Calculated properties

β-Ga₂O₃ (C2/m, monoclinic), H interstitial defect paired with substitutional C on the O site (Hᵢ–C_O), charge -1, on the O site with 3 Ga at 1.84 to 1.94 Å, atom: Ga with 1 C at 1.94 Å and 5 O at 1.97 to 2.19 Å, 1.9 Å from the defect by r2SCAN => ground-state partial charge on gallium from Bader analysis 1.80 e, change in Ga Bader charge relative to the perfect crystal -0.20 e
F-covered GaN(0001) (3 F per 4 topmost Ga), surface Ga atom (bonded to F and 3 N; 1.7 Å below the surface's top heavy atom; one of 3 alike) by r²SCAN on r²SCAN+rVV10 geometries (remark: the slab has an unscreened polarization field) => Bader effective charge of gallium in the ground state 1.73 e, Bader charge of Ga with the core hole (hole charge included) 2.07 e
bare GaAs (110) substrate, surface Ga atom (bonded to 3 As, and to N of the adsorbate; 0.4 Å below the adsorbate-free surface's top heavy atom) beside intact adsorbed pyridine, at a coverage of 0.74/nm² by r²SCAN on r²SCAN+rVV10 geometries => Bader effective charge of gallium in the ground state 0.84 e, Bader charge of Ga with the core hole (hole charge included) 0.81 e